Simulation summary

gas-phase conversion of AlH(CH₃)₂ to AlH₂(CH₃) via protonolysis by H₂ with release of CH₄ / PBE0-D3(BJ)//ωB97X-D3(BJ) (remark: the same calculation in ωB97M-V missed its lab check on activation energies) / activation enthalpy ΔH‡ at 298 K for the singlet pathway from isolated reactants: 92.4 kJ mol⁻¹
GaN (P63mc) with Bi on 2.78% of the N sites (1.2×10²¹ cm⁻³), periodic array of neutral dopants, at the undoped r2SCAN lattice, no spin-orbit coupling / r²SCAN (remark: not checked against measurements) / CB velocity ratio (doped/undoped, corrected for zone folding, at the EF expected for 1 e⁻ per dopant): 0.98 / conduction-band unfolding weight at the nominal Fermi energy for one electron per impurity: 87 % / Bi-derived fraction of the conduction band (CB) at the nominal Fermi level for one electron per impurity: 0.9 % / projection of the pristine host conduction band onto the atom the dopant replaces, at the Fermi energy assuming one electron per dopant: 1.8 %
adsorbed Ti atom on free-standing monolayer 2H-WSe₂ under 2% biaxial compressive strain / rev-vdW-DF2 / thermodynamically stable charge state with the Fermi level at mid-gap: 0.00 e
the gas-phase dissociative electron attachment e⁻ + MnCp(C2Me2)(CO) → MnCp(C2Me2)⁻ + CO, C2Me2: 2-butyne / ωB97M-V//ωB97X-D3(BJ) (remark: not checked against measurements; far from the other functionals; a ground state's spin is unsure) / Eth (thermochemical, 0 K): 0.18 eV
interstitial H in amorphous InGaZnO4 of low density (5.24 g/cm³), 168-atom sample no. 8, Fermi level at the conduction band minimum, against ½H2 / HSE06 (remark: a learned potential made the glass; the activation energy is too high, to judge by measurements) / ΔEf(min) + ΔEm(long-range) for charge state +1: 0.29 eV
rhombohedral LaAlO3 (R-3c), Ni on Al's site, charge +1, atom: Al with 6 O at 1.87 to 1.98 Å, 3.8 Å from the defect / r²SCAN ΔSCF (remark: such values missed their lab check, which had only other elements) / Al 2p core-level shift relative to the perfect crystal: 0.17 eV / initial-state contribution to the Al 2p core-level shift relative to the perfect crystal: 0.23 eV / final-state relaxation contribution to the Al 2p BE shift from the perfect-lattice value: -0.06 eV
reaction Rh(MeCp)(chd)* → Rh(MeCp)* + chd* on Rh(111) precovered with 7.6 O per nm², 1.57 nm² cell, chd: 1,3-cyclohexadiene / harmonic transition-state theory on RPBE//rev-vdW-DF2 (remark: the layer has a lower arrangement that the search missed; the search may have missed a lower arrangement of the layer; any barrier to entering the layer is left out; DFT didn't follow the whole path; may be too fast, as any rise to the separated fragments isn't counted) / log10 of the reactive sticking coefficient at 300 °C, neglecting site blocking by the layer: -18.7
TaB2 (P6/mmm), interstitial Cl, under 1 bar of Cl2, if no compound forms / r²SCAN (remark: not checked against measurements; the real crystal is probably full of vacancies, unlike this ideal one; the small cell strains the interstitial, raising its energy) / log10 of the chlorine solubility (atoms per host atom) at 100 °C: -157.0 / log10 of the chlorine solubility (atoms per host atom) at 400 °C: -89.3 / log10 of the chlorine solubility (atoms per host atom) at 800 °C: -57.9
amorphous In-Ga-Zn oxide (In:Ga:Zn = 3:1:1), O atom (bonded to 2 In and 1 Ga at 1.85 to 2.14 Å), defect-free, quenched sample 5 / r²SCAN (remark: such values missed their lab check; a learned potential made the glass) / NQCC C_Q for ¹⁷O: 5.14 MHz / quadrupolar asymmetry parameter ηQ: 0.21
gaseous AlH(nPr), name: hydrido(propyl)aluminium / G0W0@ωB97X-D3(BJ)//ωB97X-D3(BJ) (remark: not checked against measurements) / BE of occupied level 7 (levels counted from the highest, degeneracies grouped): 13.1 eV / BE of occupied level 8 (levels counted from the highest, degeneracies grouped): 13.5 eV / BE of occupied level 9 (levels counted from the highest, degeneracies grouped): 14.0 eV / BE of occupied level 10 (levels counted from the highest, degeneracies grouped): 15.4 eV / BE of occupied level 11 (levels counted from the highest, degeneracies grouped): 16.0 eV / BE of occupied level 12 (levels counted from the highest, degeneracies grouped): 19.4 eV
silicon carbide (F-43m), under a constant hydrostatic pressure of 4 GPa, in tension along [100], other stresses relaxed, stress and strain counted from the hydrostatic state / r²SCAN / strain enthalpy at 1% tensile strain: 1.1 meV per atom / strain enthalpy at 2.5% tensile strain: 7.1 meV per atom / strain enthalpy at 5% tensile strain: 28.9 meV per atom / strain enthalpy at 7.5% tensile strain: 65.7 meV per atom / strain enthalpy at 10% tensile strain: 117.7 meV per atom / strain enthalpy at 12.5% tensile strain: 184.7 meV per atom
ruthenium monosilicide (Pm-3m), under a constant hydrostatic pressure of 8 GPa, in tension along [111], other stresses relaxed, stress and strain counted from the hydrostatic state / r²SCAN (remark: not checked against measurements; approximate; only a few wavevectors were tested) / true stress at the onset of the first instability (soft phonon mode): 18.2 GPa / critical engineering tensile strain εc for the first lattice instability: 8.8 %